At the DFT-r2SCAN level, orthorhombic BiY4Se2 in Cmcm shows a formation energy of -1.5 eV per atom. According to DFT-HSE06, monoclinic BaI2·2H2O in C2/c has a formation energy of -1.4 eV per atom. In the lab, it shows a formation enthalpy of -1218 kJ/mol for BaI2(H2O)2, or -1.403 eV/atom (monoclinic, 298 K). At the DFT-r2SCAN level, tetragonal CuAg2SbTe4 in I-42m shows a formation energy of -0.1 eV per atom. At the DFT-r2SCAN level, orthorhombic RuGe2 in Cmce shows a formation energy of -0.1 eV per atom. At the r²SCANh level, Ca8BiIn15O32 in R-3m shows a formation energy of -2.2 eV per atom. According to r²SCAN+rVV10, perovskite PdLaO3 has a formation energy of -2.2 eV per atom. At the DFT-HSE06 level, orthorhombic GaKTe2 in Fdd2 shows a formation energy of -0.8 eV per atom. According to DFT-r2SCAN, Nb5C2 in C2/c has a formation energy of -0.4 eV per atom. According to r²SCAN+rVV10, monoclinic HfNa2Te3 in C2/m has a formation energy of -1.1 eV per atom. At the DFT-r2SCAN level, OsIrAl2 in Fm-3m shows a formation energy of -0.8 eV per atom. According to DFT-r2SCAN, rhombohedral AlBaBO4 in R3 has a formation energy of -3.1 eV per atom. At the DFT-r2SCAN level, orthorhombic MoHf4Ca23O32 in Cmmm shows a formation energy of -3.3 eV per atom. At the DFT-r2SCAN level, orthorhombic Th5AsSe4 in Immm shows a formation energy of -1.7 eV per atom. According to DFT-r2SCAN, rhombohedral InSc2S in R-3m has a formation energy of -1.3 eV per atom. According to DFT-r2SCAN, Bi2TeO6 in Cmce has a formation energy of -1.3 eV per atom. At the DFT-r2SCAN level, orthorhombic Ti7Li5O16 in Pnnm shows a formation energy of -3.1 eV per atom. According to r²SCAN+rVV10, La2Mg2Sb3 in R-3m has a formation energy of -1.1 eV per atom. According to r²SCAN+rVV10, monoclinic BiNaSeS in C2/m has a formation energy of -0.8 eV per atom. According to r²SCAN+rVV10, CaLaMg in P4/nmm has a formation energy of -0.1 eV per atom. According to r²SCAN+rVV10, monoclinic InZnBa in C2/m has a formation energy of -0.4 eV per atom. According to r²SCAN+U, trirutile nickel antimonate has a formation energy of -1.6 eV per atom. At the r²SCAN+rVV10 level, RhIn15Ga16Sb32 in C2 shows a formation energy of -0.2 eV per atom. According to r²SCAN+rVV10, Tl2SbAsO6 in R3 has a formation energy of -1.3 eV per atom. At the DFT-HSE06 level, monoclinic Bi2CaO4 in C2/m shows a formation energy of -1.7 eV per atom. At the r²SCANh level, monoclinic ZnCu16Sr7O24 in Cm shows a formation energy of -1.5 eV per atom. At the r²SCAN+rVV10 level, Sb2TeSe2 in R3m shows a formation energy of -0.2 eV per atom. At the DFT-r2SCAN level, RhCu4 in R-3m shows a formation energy of 0.0 eV per atom. At the DFT-r2SCAN level, cubic ordered Sr0.25Ca0.75O in Pm-3m shows a formation energy of -3.1 eV per atom. At the r²SCAN+U level, triclinic W8Sc7CoSr16O48 in P1 shows a formation energy of -3.1 eV per atom. At the DFT-r2SCAN level, triclinic PtZn16Si15O48 in P1 shows a formation energy of -2.3 eV per atom. According to r²SCAN+rVV10, orthorhombic MoTeSe in Pnma has a formation energy of -0.5 eV per atom. At the DFT-r2SCAN level, tetragonal Zn3Rh4Ta in P4/mmm shows a formation energy of -0.6 eV per atom.